First-principles data

We ran r2SCAN+rVV10 on a ferroelectric o-phase (Pca21) Hf0.5Zr0.5O2 (001) layer between two grounded W (110) contacts (8 cation planes thick, ordered alloy, bcc W strained to fit the film, abrupt single-domain model, polarization counted from cubic fluorite, with Al in place of all the outermost cations and 1/2 O removed for each outermost cation at its top interface, polarized toward the top interface, planes counted from the interface that the polarization points away from) (remark: not checked against measurements) and found that its average Bader charge of the cations in cation plane 7 is 2.67 e and its average Bader charge of the cations in cation plane 8 is 2.13 e. When a polar o-phase (Pca21) Hf0.5Zr0.5O2 (001) layer between two grounded Si-terminated CoSi2 (001) contacts (12 cation planes thick, ordered alloy, fluorite-type CoSi2 strained to fit the film, abrupt single-domain model, polarization counted from cubic fluorite, planes counted from the interface that the polarization points away from) is calculated with r2SCAN+rVV10 (remark: not checked against measurements; the electrode is strained by up to 5.1%), the average Bader charge of the cations in cation plane 7 is 2.67 e, the average Bader charge of the cations in cation plane 8 is 2.67 e, the average Bader charge of the cations in cation plane 9 is 2.67 e, the average Bader charge of the cations in cation plane 10 is 2.67 e, the average Bader charge of the cations in cation plane 11 is 2.66 e and the average Bader charge of the cations in cation plane 12 is 2.30 e. We ran r2SCAN+rVV10 on a shorted MIM capacitor with a wurtzite Al0.75Sc0.25N(0001) dielectric and Cu(111) electrodes (fcc copper constrained to the film's in-plane cell, ordered alloy 8 cationic layers thick with minority cations along zigzag chains, one domain, sharp interfaces, polarization directed away from the electrode next to the first layer) (remark: not checked against measurements) and found that its average Bader charge of the cations in cation plane 7 is 2.27 e and its average Bader charge of the cations in cation plane 8 is 2.17 e. We ran r2SCAN+rVV10 on the short-circuited ZrB2/wz-Al0.75Sc0.25N/ZrB2 heterostructure (B-terminated electrodes, all layers (0001)-oriented) (8 cation planes thick, ordered alloy with zigzag chains of the rarer cation, AlB2-type ZrB2 strained to fit the film, abrupt single-domain model, planes counted from the interface that the polarization points away from) (remark: not checked against measurements) and found that its average Bader charge of the cations in cation plane 7 is 2.26 e and its average Bader charge of the cations in cation plane 8 is 2.22 e. When a shorted capacitor of wurtzite Al0.67Sc0.33N (0001) on Ti-ended TiN(111) and under Ru(0001) (8 cation planes thick, ordered alloy with zigzag chains of the rarer cation, rock-salt TiN and hcp Ru strained to fit the film, abrupt single-domain model, polarized toward the top interface, planes counted from the interface that the polarization points away from) is calculated with r2SCAN+rVV10 (remark: not checked against measurements; the bottom electrode is strained by up to 5.6%), the average Bader charge of the cations in cation plane 7 is 2.23 e and the average Bader charge of the cations in cation plane 8 is 2.10 e. We ran r2SCAN+rVV10 on a shorted MIM capacitor with a wurtzite AlN(0001) dielectric and Mo(111) electrodes (8 cation planes thick, bcc Mo strained to fit the film, abrupt single-domain model, planes counted from the interface that the polarization points away from) (remark: not checked against measurements; an electrode reconstructed) and found that its average Bader charge of the cations in cation plane 7 is 2.39 e and its average Bader charge of the cations in cation plane 8 is 2.07 e. We ran r2SCAN+rVV10 on a shorted capacitor of wurtzite AlN (0001) between O-ended IrO2(101) electrodes (8 cation planes thick, rutile IrO2 strained to fit the film, single domain, planes counted from the interface that the polarization points away from) (remark: not checked against measurements; an electrode reconstructed; an interface reacted) and found that its average Bader charge of the cations in cation plane 7 is 2.40 e and its average Bader charge of the cations in cation plane 8 is 2.38 e. We ran r2SCAN+rVV10 on a shorted capacitor of wurtzite Al0.67Sc0.33N (0001) between Ti-ended TiN(111) electrodes (8 cation planes thick, ordered alloy with zigzag chains of the rarer cation, rock-salt TiN strained to fit the film, abrupt single-domain model, planes counted from the interface that the polarization points away from) (remark: not checked against measurements; the electrode is strained by up to 5.6%) and found that its average Bader charge of the cations in cation plane 7 is 2.22 e and its average Bader charge of the cations in cation plane 8 is 1.74 e.